First-principles data

formula; symmetry; functional; net spin moment [Bohr magnetons per atom]
triclinic NaBiV2O6; P1; PBE+U; 0.0